zinc-blende CdTe [F-43m] by HSE => computed E_gap 1.36 eV; vs observed: band gap = 1.45 eV (cubic)